formula	system	functional	remark	thermochemical threshold energy at 0 K [eV]
the gas-phase ion-pair formation e⁻ + Al(SiH3)2 → Al(SiH3)⁺ + SiH3⁻ + e⁻	-	CCSD(T)//ωB97X-D3(BJ)	not checked against measurements	7.71
gas-phase dissociative ionization e⁻ + guan → (CH3)2CHNCNCH(CH3)2 + NMe2⁺ + 2 e⁻	parent molecule: the neutral radical of the N,N'-diisopropyl-2-dimethylamidoguanidinato ligand	ωB97M-V//ωB97X-D3(BJ)	not checked against measurements; a ground state's spin is unsure; the ion is taken intact, though it has a lower isomer	9.60
electron-impact ion-pair formation from gas-phase Si(NCO)₂ yielding Si(NCO)⁺ and NCO⁻	-	r²SCAN-D4//ωB97X-D3(BJ)	not checked against measurements	8.36
the gas-phase ion-pair formation e⁻ + TiCl3(OSiH3) → TiCl3⁻ + SiH3O⁺ (rearranged) + e⁻	-	B2GP-PLYP-D3(BJ)//ωB97X-D3(BJ)	not checked against measurements	9.09
gas-phase dissociative electron attachment e⁻ + RuMeF2 → RuMeF + F⁻	-	r²SCAN-D4//ωB97X-D3(BJ)	not checked against measurements	1.66
gas-phase ion-pair formation e⁻ + Mo(iPr)Cl5 → Mo(iPr)Cl4⁺ (rearranged) + Cl⁻ + e⁻	-	r²SCAN-D4//ωB97X-D3(BJ)	not checked against measurements	5.78
gas-phase dissociative electron attachment e⁻ + ScCl3(OMe2) → ScCl2(OMe2) + Cl⁻	-	ωB97M-V//ωB97X-D3(BJ)	not checked against measurements	1.57
gas-phase dissociative electron attachment e⁻ + Cu(acac)(CO) → Cu(acac)⁻ + CO	acac: acetylacetonato	r²SCAN-D4//ωB97X-D3(BJ)	not checked against measurements	1.56
gas-phase dissociative ionization e⁻ + SiEt2 → SiEt + C2H5⁺ + 2 e⁻	-	CCSD(T)//ωB97X-D3(BJ)	not checked against measurements	11.07
reaction SnH₂(NH₃)(g) + e⁻ → SnH₂⁻(g) + NH₃⁺(g) + e⁻	-	r²SCAN-D4//ωB97X-D3(BJ)	not checked against measurements	9.47
gas-phase ion-pair formation e⁻ + PdMe → Pd⁺ + CH3⁻ + e⁻	-	r²SCAN-D4//ωB97X-D3(BJ)	not checked against measurements	10.55
gas-phase ion-pair formation e⁻ + TaCl2(NMe2) → TaCl2⁻ + NMe2⁺ + e⁻	-	B2GP-PLYP-D3(BJ)//ωB97X-D3(BJ)	not checked against measurements; a ground state's spin is unsure; the ion is taken intact, though it has a lower isomer	11.42
H⁻ production by DEA to gas-phase SnH₃(SH) with SnH₂(SH) as the neutral fragment	-	ωB97M-V//ωB97X-D3(BJ)	not checked against measurements	2.34
gas-phase dissociative electron attachment e⁻ + TaCl5(PMe3) → TaCl4(PMe3)⁻ + Cl	-	r²SCAN-D4//ωB97X-D3(BJ)	not checked against measurements	2.20
dissociative electron attachment to gas-phase SiCl₃(NCO) yielding SiCl₂(NCO)⁻ + Cl	-	ωB97M-V//ωB97X-D3(BJ)	not checked against measurements	1.83
gas-phase dissociative electron attachment e⁻ + GeMe2(OH)2 → GeMe2(OH) + OH⁻	-	CCSD(T)//ωB97X-D3(BJ)	not checked against measurements	2.93
gas-phase dissociative electron attachment e⁻ + SeCl(SMe) → Se(SMe) + Cl⁻	-	PBE0-D3(BJ)//ωB97X-D3(BJ)	not checked against measurements	-1.13
gas-phase dissociative attachment (e + Pt(CO)₃(PH₃) → PH₃ + Pt(CO)₃⁻)	-	ωB97M-V//ωB97X-D3(BJ)	not checked against measurements	-0.47
gas-phase reaction e + GeFI₂ → GeI₂ + F⁺ + 2e	-	CCSD(T)//ωB97X-D3(BJ)	not checked against measurements	20.77
the gas-phase dissociative ionization e⁻ + SnMe3(OH) → SnMe3 + OH⁺ + 2 e⁻	-	ωB97M-V//ωB97X-D3(BJ)	not checked against measurements	17.06
the gas-phase dissociative electron attachment e⁻ + HfF4(PH3) → HfF3(PH3)⁻ (as loosely held pieces) + F	-	B2GP-PLYP-D3(BJ)//ωB97X-D3(BJ)	not checked against measurements	6.08
the gas-phase dissociative ionization e⁻ + B(O)Me → BMe⁺ + O + 2 e⁻	-	B2GP-PLYP-D3(BJ)//ωB97X-D3(BJ)	not checked against measurements	17.92
dissociative electron ionization of gaseous Mn(allyl) to the allyl cation, a neutral manganese atom and 2 electrons	-	ωB97M-V//ωB97X-D3(BJ)	not checked against measurements	8.88
gas-phase dissociative ionization e⁻ + MoMeF3 → MoF3⁺ + CH3 + 2 e⁻	-	B2GP-PLYP-D3(BJ)//ωB97X-D3(BJ)	not checked against measurements	11.76